Computed values

## Ag2Cr2PS6 [C2/m]
HSE06 hybrid DFT results
calculated E_gap: 1.01 eV